Calculated properties

The reaction [C5H9O2]* + Mo(CO)6 → [C5H9O2]Mo(CO)5* + CO at a full inhibitor layer of pivalic acid (bound by tBuCOOH → C5H9O2* + ½ H2; 3.9 per nm²) on bare TiN(100) (1.78 nm² cell, gas at 10 Pa) was studied in transition-state theory on r2SCAN+rVV10 (remark: not checked against measurements; from a constrained structure, not a true saddle; the reference layer relaxed to a lower form; with estimated vibrations), where its log10 of the reactive sticking coefficient at 250 °C equals -54.6.
The reaction O-H* + Hf(NMe2)4 → O-Hf(NMe2)3* + HNMe2 (Hf(NMe2)4 = tetrakis(dimethylamido)hafnium) at a full inhibitor layer of isopropanol (bound by iPrOH + OH* → C3H7O* + H2O; 5.0 per nm²), less one molecule per cell, on amorphous HfO2 surface bearing 6.7 OH groups per nm² (cell footprint 1.19 nm², gas pressure set to 10 Pa) was studied in transition-state theory on ωB97M-V//r2SCAN+rVV10 (remark: not checked against measurements; one patch of a glass that a learned potential made; with estimated vibrations), where its activation energy for reaction out of the adsorbed state from the Arrhenius equation at 250 °C equals 2.36 eV, its log10 of the first-order rate constant for reaction of the adsorbed species, in s⁻¹, at 250 °C equals -12.8, its lg(k_rev/s⁻¹), T = 250 °C equals 8.2 and its log10 of the reactive sticking coefficient at 250 °C equals -25.2.
The reaction MoOCl4 → MoOCl4* (with its Mo=O added across a bond of the surface's Si, which opens) on OCH3-terminated α-cristobalite SiO2(101) (4.9 OCH3/nm²) (cell footprint 1.63 nm², gas pressure set to 10 Pa) was studied in transition-state theory on HSE06-D3(BJ)//r2SCAN+rVV10 (remark: r2SCAN+rVV10 missed its lab check on sticking probabilities; with estimated vibrations), where its log10 of the first-order rate constant for reaction of the adsorbed species, in s⁻¹, at 250 °C equals -19.3.
(tert-butylimido)tris(dimethylamido)tantalum adsorbed on a full inhibitor layer of aniline (bound by aniline → C6H6N* + ½ H2; 2.7 per nm²), less one molecule per cell, on W (110), bare (1.48 nm² periodic slab model) was studied in r2SCAN+rVV10 (remark: its electronic state is in doubt), where its closest approach of the molecule's H to any surface W atom equals 2.41 angstrom, its Ta height of the precursor above the pristine layer's top heavy atom equals 3.3 angstrom and its Q_Bader(adsorbate) equals -0.04 e.